Simulation summary

ordered In0.8Ga0.2As (#44), uniaxial [100] strain of -1%; PBEsol; E_strain: 0.665 meV/atom; uniaxial stress σ (positive in tension): -0.791 GPa
Cu2ThSb2 (#164); MS1 (remark: doubtful: the cell isn't fully relaxed); formation enthalpy: -0.42 eV atom⁻¹
SrMg2H6 (P4/mmm); PBEsol; single-crystal elastic constant C13: 30.36 GPa; single-crystal elastic constant C33: 85.87 GPa; single-crystal elastic constant C44: 15.66 GPa; isotropic Poisson ratio (VRH): 0.266; longitudinal wave velocity of the polycrystalline aggregate: 5.988 km/s; speed of sound (shear waves, polycrystal): 3.380 km/s
HfPdNi2Ge2 (P4mm), +3% biaxial strain in the (001) plane; HSE06; electronic DOS in a window of about ±0.2 eV centered on the Fermi energy: 0.599 states/eV per atom